1. Si(110), with one H on each top Si atom, then modified (added HF: 4.8 per nm²), recoil ejection of SiF3 from the surface, kick along the outward normal to the group SiF3 as a whole, which has 1 Si-Si bond to the surface and whose Si lies 1.43 Å below the highest atom, 1.25 nm² cell at 0 K: r2SCAN meta-GGA (remark: Bader's method divides the host's own bonds unreliably) pre-kick Bader charge of the kicked Si 2.15 e, mean Bader charge ⟨q_Si⟩ of its bonding partners before the recoil 0.75 e